Computed values

- Nb2ReS2Se4 (P3m1): DFT-r2SCAN average DOS within approximately ±0.2 eV of the Fermi level 0.650 states/eV per atom, electron spin polarization in an energy window around EF 28.32 %, largest single-site spin moment (m_max) 0.838 μ_B
- Ni2CaAs2 (I4/mmm): MS-B86bl average DOS within approximately ±0.2 eV of the Fermi level 0.486 states/eV per atom
- AgWHf2 (P4/mmm): DFT-r2SCAN average DOS within approximately ±0.2 eV of the Fermi level 0.745 states/eV per atom, Fermi-surface average of vF 4.287 10⁵ m/s, free-carrier plasma energy averaged over all directions 4.703 eV, intraband plasma energy for polarisation parallel to the basal plane 4.667 eV, Drude plasma energy ħω_p along the c axis 4.775 eV, ⟨ρλ⟩ (orientational average) 11.21 10⁻¹⁶ Ω m²
- ZnPd2V (P4/mmm): r2SCAN-L average DOS within approximately ±0.2 eV of the Fermi level 0.641 states/eV per atom, Fermi-surface average of vF 3.923 10⁵ m/s
- nickel germanide (I41/amd): BLYP average DOS within approximately ±0.2 eV of the Fermi level 0.704 states/eV per atom, Fermi-surface average of vF 3.766 10⁵ m/s
- NiYB2 (Amm2), +1.5% axial strain in the [100] direction: DFT-PBEsol average DOS within approximately ±0.2 eV of the Fermi level 0.663 states/eV per atom, Fermi-surface average of vF 2.569 10⁵ m/s, ΔE vs. the undeformed cell 1.516 meV/atom, applied uniaxial stress (σ > 0 for tension) 2.421 GPa
- AlZr2Si2 (Immm): MS-PBEl average DOS within approximately ±0.2 eV of the Fermi level 0.424 states/eV per atom
- AgSc2Mg (Fm-3m), in the unit cell of MgY2Ag: DFT-HSE06 average DOS within approximately ±0.2 eV of the Fermi level 0.712 states/eV per atom, Fermi-surface average of vF 5.326 10⁵ m/s
- CaAlNi4 (F-43m): DFT-HSE06 average DOS within approximately ±0.2 eV of the Fermi level 0.457 states/eV per atom
- IrCrTa2 (P4/mmm), (001) biaxial strain, ε = -2.4%: r2SCAN-L average DOS within approximately ±0.2 eV of the Fermi level 0.647 states/eV per atom, Fermi-surface average of vF 3.524 10⁵ m/s, ΔE vs. the undeformed cell 12.22 meV/atom, average of the two in-plane principal stresses (tension taken as positive) -5.270 GPa
- TiSc2N (Immm): rev-vdW-DF2 average DOS within approximately ±0.2 eV of the Fermi level 0.875 states/eV per atom, Fermi-surface average of vF 2.256 10⁵ m/s
- GaZrSi (P-6m2): DFT (LDA) average DOS within approximately ±0.2 eV of the Fermi level 0.600 states/eV per atom, Fermi-surface average of vF 5.931 10⁵ m/s
- ordered Nb0.5Ta0.5Mo2 (Cmmm), sheared by +3% between the [100] and [001] axes: vdW-DF2 average DOS within approximately ±0.2 eV of the Fermi level 0.489 states/eV per atom, ΔE vs. the undeformed cell 6.033 meV/atom, stress in shear 3.638 GPa
- tantalum disilicide (P4/nmm), in the unit cell of TaGe2: DFT (LDA) average DOS within approximately ±0.2 eV of the Fermi level 0.448 states/eV per atom
- GaMn (Cmcm), sheared by +3.6% between the [100] and [010] axes: DFT (LDA) average DOS within approximately ±0.2 eV of the Fermi level 0.680 states/eV per atom, Fermi-surface average of vF 3.279 10⁵ m/s, electron spin polarization in an energy window around EF -18.24 %, largest single-site spin moment (m_max) 2.647 μ_B
- RuHfY4 (P4/mmm), in the unit cell of Sc4HfRu: DFT-PBEsol average DOS within approximately ±0.2 eV of the Fermi level 0.995 states/eV per atom, free-carrier plasma energy averaged over all directions 4.276 eV, intraband plasma energy for polarisation parallel to the basal plane 4.608 eV, Drude plasma energy ħω_p along the c axis 3.520 eV, ⟨ρλ⟩ (orientational average) 10.88 10⁻¹⁶ Ω m², ρλ figure of merit for basal-plane transport 9.124 10⁻¹⁶ Ω m²